At the rev-vdW-DF2 level, TaBr₂/Al₃Ta(110) (Al-terminated) (remark: this method missed its lab check) shows an E_form (ref. Ta(s), HBr(g), H₂(g)) of -2.41 eV.

According to DFT (r2SCAN), interstitial Re in diamond cubic Si (space group Fd-3m) (charge +1) (remark: such values missed their lab check; one k-point can split like atoms by about 0.3 eV; the frozen core may make Si's shifts 10 to 20% too large) has a Si 2p ΔBE (initial state, defective minus perfect crystal, 4-atom average at 2.4 Å from the defect center) of 0.84 eV, a Si 2p ΔBE (initial state, defective minus perfect crystal, 6-atom average at 2.7 Å from the defect center) of 0.47 eV and a Si 2p ΔBE (initial state, defective minus perfect crystal, 5-atom average at 4.5 Å from the defect center) of 0.30 eV.

At the ωB97M-V/C-PCM//B3LYP-D4 level, the aqueous cleavage of the Si-Si bond of SiH(SiH3)(OH)-SiH3 (a cluster model of silicon) by HF (3 further explicit waters, etchant at 1 mol/L, associative path) (remark: this method missed its lab check; the change with temperature is unreliable) shows a per-bond log10 TST rate (rate in s⁻¹) for 1 M etchant at T = 80 °C of -2.7.

According to HSE06 (relaxed in HSE06), F_O in a-InGaZnO₄ (cooling rate 3 K/ps) (first shell of the O site before the defect is introduced: Ga at 1.85 Å, Zn at 2.03, 2.07 and 2.09 Å) (remark: a learned potential made the glass; not checked against measurements; one site in one model) has a transition level (1+/1-) below E_c of -0.80 eV.

At the CCSD(T)//PBE0-D3(BJ) level, the gas-phase reaction HfBr3 → HfBr2 + Br (remark: not checked against measurements) shows a reaction enthalpy Δ_rH at T = 298 K of 425.1 kJ mol⁻¹.

At the r2SCAN on r2SCAN+rVV10 geometries level, an O atom (in C3H8AlO2; bonded to H and Al) of the adsorbed product of the step O-AlMe(OiPr)* + H2O → O-Al(OH)(OiPr)* + CH4 (earlier: AlMe2(OiPr) monomer binds at O-H and loses Me as CH4) on hydroxylated α-Al2O3(0001), with 15.3 bridging OH per nm² (coverage 0.73 per nm²) (remark: the product may have lower forms) shows a ground-state QTAIM charge of O of -1.45 e, an O Bader charge (core-hole state, incl. hole charge) of -0.84 e and a change in adsorbate Bader electron population from the ground state to the core-hole state (overestimates electron transfer) of 0.10.

At the r2SCAN+rVV10 level, a 5-layer stack of MoS2 in AbA CaC AbA CaC AcA stacking (site order: bottom to top, uppercase = anion) (remark: not checked against measurements) shows a vacuum-aligned VBM at Γ (upper-side vacuum) of -5.489 eV, a wavefunction weight on layer 1 from the bottom at the valence band edge E_v of 6 %, a wavefunction weight on layer 2 from the bottom at the valence band edge E_v of 27 %, a wavefunction weight on layer 3 from the bottom at the valence band edge E_v of 42 %, a wavefunction weight on layer 4 from the bottom at the valence band edge E_v of 21 % and a wavefunction weight on layer 5 from the bottom at the valence band edge E_v of 3 %.

At the DFT (PBEsol) level, O atoms randomly occupying interstitial sites in RuSi (space group Pm3̄m) (2.8 for every 100 atomic sites of the perfect crystal) shows an atomic RMSD from ideal lattice sites of 0.14 Å, a largest principal strain against the perfect crystal at equal volume (in any cell, uncertain by up to 2 points) of 1.1 %, an average number of Si neighbors per interstitial atom of 2 and an average number of Ru neighbors per interstitial atom of 2.

At the PBE0-D3(BJ)//ωB97X-D3(BJ) level, the reaction RuO₂H₂(g) + e⁻ → Ru(O)H₂⁺(g, rearranged) + O⁻(g) + e⁻ (remark: not checked against measurements) shows a thermochemical threshold at 0 K of 11.70 eV.

At the r2SCAN+rVV10 level, tetragonal P42/nmc HfO₂ with La and Mo substituting 12.5% and 6.25% of the cations, respectively (relaxed lattice parameters and positions (zero stress), one Hf₂₆La₄Mo₂O₆₄ SQS, no configurational averaging) (remark: the tetragonal cell is distorted, and is tetragonal only on average) shows a volume/cation of 34.96 Å3.

At the ωB97M-V/SMD//B3LYP-D4 level, the reaction of Ge(OH)₃(OGeF(OH)₂) with H₂O in water to yield GeF(OH)₃ and Ge(OH)₄ (in pure water, 1 M undissociated molecules, continuum solvation only) (remark: checked against only a few measurements) shows a Gibbs free energy of reaction at 25 °C of -7.9 kJ mol⁻¹ and a ΔE_rxn (electronic) of 12.9 kJ mol⁻¹.

According to rev-vdW-DF2, the band of the antisymmetric N-H stretch of weakly hydrogen-bonded NH2 bonded to Si (7 modes per cell) at the reacting site before the step N-H* + MoCl5 → N-MoCl4* + HCl on β-Si₃N₄(0001) functionalized with NH₂ at 6.0/nm² and NH at 6.0/nm² (computational cell 1.5 nm² in area) (remark: not checked against measurements) has an integrated IR absorption intensity per cell, polarised along the surface normal of 25 km/mol.

At the r2SCAN+rVV10 level, SiH₃(NiPr₂) on F-terminated monoclinic ZrO₂(1̄11), 18.0 F per nm² (coverage 0.75 × 10¹⁴ cm⁻², molecular state) (remark: the surface is metastable, as it has a lower form; a bond of the surface opens) shows a shortest H-Zr bond length between adsorbate and surface of 2.18 Å, a maximum change in Si–H bond length upon adsorption of 0.056 Å, a maximum change in Si–N bond length upon adsorption of -0.027 Å and a maximum change in C–N bond length upon adsorption of 0.010 Å.

At the r2SCAN+rVV10 level, wurtzite GaN with Gd on 8.33% of the cation sites ((0001) film at +2% biaxial strain, one quasi-random Ga44Gd4N48 cell, uniform polarization reversal through the layered hexagonal structure) (remark: 4f levels left out) shows a volume per cation at the transition state of 23.14 Å3, a c/a (TS) of 1.488 and a calculated energy gap (at the transition state) of 1.91 eV.

According to r2SCAN-D4 on a saddle from the learned potential OrbMol-v2, the gas-phase insertion NiCl2 + SiH2 → Ni(SiH2Cl)Cl (remark: not checked against measurements; DFT didn't confirm this saddle) has an electronic energy of the singlet transition state relative to the separated reactants of 51.9 kJ mol⁻¹.

At the r2SCAN+rVV10 level, the reaction Si-CH3 + HCl → Si-Cl + CH4 of one molecule with one Si-CH3 bond in hydrogenated a-SiCN containing 39 atom % H (Si₃₆N₂₂C₂₈H₅₄ supercell) (TS for breaking one 1.87 Å Si-C bond singled out for low TS energy, attacked Si center bearing 1 N and 3 C, outgoing C attached to 3 H and 1 Si with its other bonds 111°, 111° and 112° from the one that breaks) (remark: the glass is a bond-switching model; the highest of 2 saddles; a higher saddle may lie on the way) shows an imaginary normal-mode frequency with the remainder of the glass matrix immobilized of 664 cm^-1, a distance of the departing carbon atom from the attacked silicon atom of 2.09 Å, a Si···Cl separation of the attacked centre and the guest molecule's Cl of 3.62 Å, a distance d(Cl–H) between the molecule's Cl and the H being transferred of 1.73 Å and a distance between the leaving C and the transferred H of 1.30 Å.

At the r2SCAN-D4//ωB97X-D3(BJ) level, the gas-phase dissociative electron attachment e⁻ + In(allyl)Me → InMe⁻ + allyl (remark: not checked against measurements) shows a thermochemical threshold at 0 K of 0.21 eV.

According to r2SCAN-D4/SMD//B3LYP-D4, the aqueous reaction of OH⁻ with the borosilicate glass model cluster SiF₃-OB(OH)₃⁻ to break the Si-O bond (3 additional explicit water molecules, 1 M etchant, associative mechanism) (remark: this method missed its lab check; continuum solvation is poor at so high a charge) has a Gibbs free energy of the reactant complex relative to the separated reactants at 25 °C of 26.8 kJ mol⁻¹, a ΔG_TS1 referenced to the separate reactants (Si–O bond making and H transfer, T = 25 °C) of 39.4 kJ mol⁻¹, a free energy of intermediate 1 (adduct) at 25 °C with respect to the separated reactants of -42.7 kJ mol⁻¹, a free energy of the second transition state (formation of the Si–O bond) relative to the isolated reactants at 25 °C of 3.3 kJ mol⁻¹, a Gibbs free energy of the second intermediate (adduct) relative to the separated reactants at 25 °C of -5.5 kJ mol⁻¹ and a TS3 Gibbs energy vs. free reactants (2 H transfers, 25 °C) of 10.3 kJ mol⁻¹.

At the r2SCAN + T-matrix and Boltzmann transport level, carbon-site vanadium in 4H-SiC (space group P6₃mc) (4H polytype, quasi-cubic C site, neutral charge state with 3 unpaired electrons, V relaxed off-site into an interstitial–vacancy-like pair, defect concentration 1 × 10²⁰ cm⁻³) (remark: this method missed its lab check; leaves out scattering by the defect's spin or reorientation) shows a 300 K lattice thermal conductivity k_⊥c of 174 W/m-K and a lattice contribution to the thermal conductivity in the c direction at 300 K of 162 W/m-K.

According to ωB97M-V/SMD//B3LYP-D4, the reaction Br₂ + Ga(OH)₂(PH₂)(H₂O) → PH₂Br + GaBr(OH)₂(H₂O) in aqueous solution (in pure water, 1 M undissociated molecules, continuum solvation only) (remark: checked against only a few measurements) has a Gibbs free energy of reaction at 25 °C of -206.9 kJ mol⁻¹ and a ΔE_rxn (electronic) of -206.7 kJ mol⁻¹.

According to DFT (r2SCAN), the Σ41 (443)[1-10] symmetric tilt grain boundary in bcc Ta has a minimum Ta-Ta distance of 2.52 Å.

At the r2SCAN-D4//ωB97X-D3(BJ) level, the polar dissociation of an isolated Mo(PF₃)₃ molecule to Mo(PF₃)₂⁺ and PF₃⁻ by electron impact (remark: not checked against measurements; a ground state's spin is unsure) shows a thermochemical threshold at 0 K of 9.83 eV.

According to transition-state theory on optB88-vdW//r2SCAN+rVV10, the reaction MoCl5 → MoCl4* + Cl* at a full inhibitor layer of butyl(dimethylamino)dimethylsilane (bound by SiMe2(nBu)(NMe2) → SiC8H20N* + ½ H2; 2.0 per nm²) on bare (110) face of molybdenum (in-plane cell area 1.54 nm², pressure of the gas 10 Pa) (remark: not checked against measurements; an upper limit; other bonds change too; the adsorbed precursor is ionized, so this holds only at about one per cell; the inhibitors move aside, over an unknown barrier; with estimated vibrations) has a log10 of the site-normalized net reaction rate in s⁻¹ at 250 °C, with competing channels neglected of 4.1, a log10 of the site-normalized net reaction rate in s⁻¹ at 400 °C, with competing channels neglected of 4.1 and a log10 of the site-normalized net reaction rate in s⁻¹ at 550 °C, with competing channels neglected of 4.0.

At the DFT (r2SCAN) level, the V_Al–H complex in NiAl (space group Pm3̄m) (H coordination: 2 Ni + 2 Al, one Ni relocated (Ni site → Al site)) (remark: not checked against measurements; the lone vacancy reconstructs, with one Ni atom moved from its own site to a site of Al) shows a binding energy of interstitial hydrogen to the vacancy excluding ZPE (positive for attraction) of 0.70 eV and an E_bind(H_i–vacancy) incl. ZPE (attraction positive) of 0.69 eV.

At the PBEsol (partly with r2SCAN force constants) + T-matrix and Boltzmann transport level, Mg on B's site in BN (space group F-43m) (charge +1, 2 unpaired electrons, no free-carrier scattering, 1e20 defects/cm³) (remark: the same calculation in r2SCAN missed its lab check on dopants that give free carriers; the defect's scattering is probably a little low; leaves out scattering by the defect's spin or reorientation; rough, as its spin state depends on the k-points) shows a κ_L (300 K, defect IFC perturbation only) of 393 W/m-K.

At the r2SCAN on r2SCAN+rVV10 geometries level, a C atom (bonded to 3 H and C) of intact adsorbed HexSH on bare W(110) (coverage 0.88 per nm²) (remark: at best metastable, as a reacted form is lower) shows a ground-state QTAIM charge of C of -0.01 e, a C Bader charge (core-hole state, incl. hole charge) of -1.11 e and a change in adsorbate Bader electron population from the ground state to the core-hole state (overestimates electron transfer) of 0.33.

According to r2SCAN+rVV10, a surface Zn atom (bonded to 4 O; 1.3 Å below the adsorbate-free surface's top heavy atom; one of 4 alike) beside reacted InMe3 (split into C2H6In (on O) and CH3 (on Zn)) on ZnO(0001) (wurtzite, hydroxylated, 5.6 bridging OH/nm²) (surface coverage 0.92 nm⁻²) (remark: the slab has an unscreened polarization field; other products may be lower) has a smallest bonded Zn–O distance of 1.96 Å and a length of the longest zinc–oxygen bond of 2.05 Å.

At the rev-vdW-DF2 level, CH2NH adsorbed on Si-terminated Mo5Si3(110) shows a change in zero-point vibrational energy (ZPVE) upon adsorption of 0.1 eV, a q_Bader(ads) of -1.04 e, an adsorption-induced work function change at a coverage of one adsorbate per 1.01 nm² of -0.38 eV and a harmonic ν_max of the adsorbate of 3353 cm^-1.

At the B2GP-PLYP-D3(BJ)//ωB97X-D3(BJ) level, the gas-phase dissociative electron attachment e⁻ + Mn(MeCp)(CO)3 → Mn(MeCp)(CO)2⁻ + CO (remark: not checked against measurements; the double hybrid and the other functionals disagree; spin-contaminated) shows a thermochemical threshold at 0 K of 2.42 eV.

According to r2SCAN+rVV10, Sr (single atom) / free-standing pristine 1L 1T-SnS₂ (in its adsorbed configuration) (remark: this method missed its lab check) has a distance from the sheet's mid-plane of 3.10 Å.

According to ωB97M-V//ωB97X-D3(BJ), the gas-phase dissociative electron attachment e⁻ + LaCl2(OMe) → LaCl2⁻ + OCH3 (remark: not checked against measurements) has a thermochemical threshold at 0 K of 3.75 eV.

At the ωB97X-D3(BJ) level, the gas-phase oxidative addition Rh(EtCp) + Si2H6 → Rh(EtCp)(SiH3)2 (remark: a species has a lower, rearranged form) shows a Si···Si separation in the product (cleaved bond) of 2.93 Å, a Mayer bond order of the broken Si–Si bond in the product of 0.20, a Rh-Si distance (shorter new bond in the product) of 2.30 Å, a Rh-Si Mayer bond order (shorter new bond in the product) of 0.87, a Rh-Si distance (longer new bond in the product) of 2.32 Å and a Rh-Si Mayer bond order (longer new bond in the product) of 0.85.